diamond-cubic Ge (Fd-3m), As on Ge's site next to a vacancy of Ge, at the measured lattice, charge -2, spin 1/2, about Cs symmetry, nucleus: Ge with 4 Ge at 2.46 to 2.51 Å, 4.45 Å from the atom with the most spin, mean of 2 alike by PBEsol on HSE06 geometries (remark: probably depends on the cell's size; sensitive to the k-mesh; the isotropic part lacks core polarization) → ⁷³Ge Fermi contact hyperfine interaction -5.53 MHz, ⁷³Ge axial hyperfine parameter b (defined by A∥ = a + 2b) -0.79 MHz